Calculated properties

2H-MoSe2 (space group P63/mmc) doped with 2.0×10²¹ cm⁻³ vanadium occupying 12.5% of the molybdenum sites, layered bulk crystal, periodic neutral dopants, pristine r2SCAN+rVV10 cell, no SOC | r2SCAN on r2SCAN+rVV10 geometries (remark: the same calculation in HSE06 missed its lab check) | optical effective mass along c of the undoped host in the rigid-band approximation at the same hole concentration 1.53 m₀ | hole optical effective mass perpendicular to c from the rigid bands of the pristine host at equal carrier density 0.905 m₀
InGaZnO4 in a low-density amorphous state at 4.75 g/cm³, O atom (bonded to 3 Ga at 1.85 to 1.91 Å), sample 5, generated by quenching, no defect introduced | r2SCAN with semicore states (remark: such values missed their lab check; a learned potential made the glass) | oxygen-17 quadrupolar coupling C_Q 2.53 MHz
gaseous ZrCl(OH)3, name: chlorotrihydroxozirconium | ωB97M-V without VV10//ωB97X-D3(BJ) | dipole moment 3.68 D
HF on Ru(0001) with 9.8 preadsorbed F atoms per nm², simulation cell of 1.02 nm² in the surface plane | rev-vdW-DF2 (remark: an adsorbed state may be short-lived) | q_Bader(ads) 0.03 e | adsorption-induced work function change -0.10 eV | wavenumber of the stiffest harmonic adsorbate mode 1976 cm^-1
Al6Re [Cmcm], antisite disorder, long-range order parameter 0.75, where 1 is ordered and 0 random | PBEsol (remark: the perfect host distorts too) | r.m.s. atomic displacement √⟨u²⟩ relative to the lattice sites 0.26 Å | largest principal strain against the perfect crystal at equal volume (in any cell, uncertain by up to 2 points) 1.6 %
ZrAl3 [I4/mmm, #139], migration of a lattice Al atom into a neighboring V_Al site, Al(4d) → Al(4e), d = 2.93 Å, Δr = (-0.5, 0, 0.12) in fractional coordinates, D0_23 | LAK + a wind-force scattering model (remark: the same calculation in r2SCAN missed its lab check; the scattering model may not suit this case; its sign is often wrong in transition metals) | K (= Z*_w·ρ, j ∥ jump direction, negative along the electron flow) -85 μΩ-cm
monoclinic HfO2 [P21/c], W on Hf's site, net spin 2 μB at charge -2 and 1 μB at charge -3, in a metastable form at charge -3 | HISS (remark: one charge is never the lowest (negative U); the same atoms are lower as another defect; the host also self-traps holes; such values missed their lab check) | FWHM at 0 K of the luminescence from hole capture by a centre of charge -3 0.49 eV
t-ZrO2, lithium interstitial (Li_i) | HSE06 (remark: a lower state may be missing; a further charge may be stable; this method missed its lab check) | most positive thermodynamically stable charge state 1 e | lowest value of q among the stable charge states 0.00 e
gaseous SnBrI2⁻, singlet, anion of: bromodiiodotin | ωB97X-D3(BJ) | R_Sn–Br 2.594 Å | tin–iodine distance (centre to ligand) 2.785 Å | angle Br-Sn-I 97 degrees | I–Sn–I valence angle 97 degrees
gaseous AlH3(OH2), name: aquatrihydridoaluminium | PBE0-D3(BJ)//ωB97X-D3(BJ) (remark: not checked against measurements; the ion is at best metastable; a dipole-bound anion wouldn't show in this basis) | adiabatic electron affinity (anion is a weakly bound complex of fragments) 0.15 eV
unimolecular gas-phase decomposition of Fe(NO) to Fe + NO | r2SCAN-D4//ωB97X-D3(BJ) (remark: not checked against measurements; a ground state's spin is unsure) | ΔE_diss(0 K) 1.93 eV
aqueous species Si(C2H3NO2)(OH)3⁻, trigonal bipyramidal, singlet, ligand bound by 1 O on N and 1 carbonyl O; ligand, in any protonation state: acetohydroxamate | B3LYP-D4/C-PCM with no outer waters | distance from the most positive H to its bonded O atom 0.968 Å | zero-point energy 262.6 kJ/mol | coordination number of the Si center 5
clean Pt(111), reaction Hf(NMe2)4 → C8H23HfN4* + H* (by C-H scission; Hf(NMe2)4 = tetrakis(dimethylamido)hafnium) at a full inhibitor layer of bis(dimethylamino)dimethylsilane (bound by SiMe2(NMe2)2 → SiC6H17N2* + ½ H2; 1.2 per nm²), lateral cell area: 1.67 nm² | optB88-vdW//r2SCAN+rVV10 (remark: not checked against measurements; an unconfirmed saddle; other bonds change too) | apparent activation energy relative to the separated reactants -0.63 eV | activation energy from the adsorbed state 0.68 eV | shift of the transition-state energy by the inhibitor, inhibited less uninhibited surface, each at its best site 2.28 eV
polar orthorhombic (space group No. 29) Hf0.5Zr0.5O2 with Y on 6.25% of cation sites, compensating V_O on 1.56% and uncompensated V_O on 1.56% of O sites, fully relaxed Hf15Zr15Y2O62 supercell, one special quasi-random structure | r2SCAN+rVV10 | average AIM (Bader) charge of Y 2.24 e | average AIM (Bader) charge of Hf 2.72 e | average AIM (Bader) charge of Zr 2.61 e | average AIM (Bader) charge of O -1.36 e
gas-phase reaction Hf(N(CH3)2)3Cp + SiH3OH → Hf(N(CH3)2)2(OSiH3)Cp + HN(CH3)2, second reactant: a molecular model of a lone silanol, in its smallest model; surface modeled: silica | ωB97X-D3(BJ) | length of the first reactant's hafnium–nitrogen bond undergoing reaction 2.05 Å | Mayer bond order of the reacting Hf-N bond in the first reactant 1.04 | Hirshfeld charge q_Hf in reactant 1 0.63 e | length of the hydrogen–oxygen bond that reacts in the second reactant 0.96 Å | MBO(H–O) for the reacting bond in the second reactant 0.94
gas-phase Cl-loss channel [RuFCl3]⁺ → [RuFCl2]⁺ + Cl | ωB97M-V//ωB97X-D3(BJ) (remark: not checked against measurements; a ground state's spin is unsure) | 0 K dissociation energy 2.20 eV
antipolar orthorhombic (Pbca) Hf0.25Zr0.75O2 with Ce on 6.25% of the cation sites, stress-free, one quasi-random Zr23Hf7Ce2O64 cell | r2SCAN+rVV10 | shortest pseudocubic lattice parameter 5.052 Å | middle pseudocubic lattice parameter 5.102 Å | largest pseudocubic lattice parameter 5.268 Å
perovskite cell of 8 CaTiO3 units with 1 of its titanium atoms replaced by silicon, fully relaxed, space group P-1, pseudocubic a ≤ b ≤ c, single-domain response at constant strain, 0 K | r2SCAN+rVV10 with PBEsol's Born charges and ε∞ (remark: this method missed its lab check; functionals disagree over twofold along one direction; r2SCAN+rVV10 overestimates undoped CaTiO3's permittivity) | average static permittivity ⟨ε_s⟩ 178 | a-axis static dielectric constant 156 | b-axis static k value 171 | static permittivity ε_c 206
reaction Ir(CH2CHCH2)3(g) + 21 O3(g) → Ir(s) + 9 CO2(g) + 9/2 H2(g) + 21 O2(g) + 3 H2O(g) | ωB97M(2) with measured sublimation enthalpies (remark: the same calculation in ωB97M-V missed its lab check) | ΔH_r at 298 K -84.13 eV
Al3Ti [I4/mmm], free-standing 0.65 nm diameter [100] nanowire, D022 structure, 8 atoms per repeat, as Al6Ti2, 300 K, current along the wire | PBEsol on rescaled r2SCAN geometries (remark: not checked against measurements) | ballistic conductance 2.71 G₀ | Sharvin conductance per unit area 0.644 ×10¹⁵ S/m² | ballistic conductance per unit area relative to bulk 1.17 | relative conductivity σ/σ_bulk (constant-τ approximation, same τ for both) 0.677 | G↑/(G↑ + G↓) in the ballistic limit (↑ = majority spin) 46 %
clean (101) facet of anatase-phase TiO2, ordered monolayer of the carboxylic acid C11H5F17O2 (R-COOH → RCOO* + H*, R = 1H,1H,2H,2H-perfluorodecyl, H* on a surface anion), packing density 2.07 molecules/nm², 2 per supercell | rev-vdW-DF2 (remark: this kind of calculation missed its lab check) | monolayer height, measured from the uncoated surface's highest atom to the molecules' highest atom with H omitted 9.1 Å
α-cristobalite SiO2(101) with 4.9 single silanols per nm², etch step (*O)3Si(OCH3) + HCl(g) → (*O)2SiCl(OCH3) + *OH (HCl breaking the Si-O back bond), 1.63 nm² cell | transition-state theory on HSE06-D3(BJ)//r2SCAN+rVV10 (remark: r2SCAN+rVV10 missed its lab check on barriers) | decadic logarithm of the barrier-crossing frequency per vacant site in s⁻¹ from the gas at 1 Torr and 25 °C -19.6 | decadic logarithm of the barrier-crossing frequency per vacant site in s⁻¹ from the gas at 1 Torr and 250 °C -10.2 | decadic logarithm of the barrier-crossing frequency per vacant site in s⁻¹ from the gas at 1 Torr and 600 °C -5.1 | base-10 logarithm of the first-order rate constant in s⁻¹ for reaction of the adsorbed reactant at 25 °C -17.1 | base-10 logarithm of the first-order rate constant in s⁻¹ for reaction of the adsorbed reactant at 250 °C -4.4 | base-10 logarithm of the first-order rate constant in s⁻¹ for reaction of the adsorbed reactant at 600 °C 2.4
amorphous SiO2 with one OH group per six Si atoms (Si36O75H6 model), reaction Si-OH + NH3 → Si-NH2 + H2O of one molecule with one Si-OH bond, one 1.62 Å bond screened for low product energy, nearest neighbours 4 O for the attacked Si and 1 H plus 1 Si for the leaving O, whose bond angle is 114° | rev-vdW-DF2 on r2SCAN+rVV10 geometries (remark: barely checked against measurements; the glass is a bond-switching model; other bonds change too; probably about 0.2 eV too low, to judge by coupled cluster on molecules; the highest of 2 saddles; includes the molecule's move from another atom, where it may react more easily) | reaction barrier measured from the molecule's most stable state beside the bond 1.71 eV
third intermediate in the aqueous cleavage of the Si-O bond of SiF3-OSi(OSiH3)3 (a cluster model of SiO2) by HF, 3 further explicit waters, etchant at 1 mol/L, associative path; at this point: adduct | ωB97M-V/SMD//B3LYP-D4 | WBI(Si–O_leaving) 0.38 | central Si atomic charge (IAO) 2.00 e | intrinsic atomic orbital (IAO) charge of the departing oxygen -0.83 e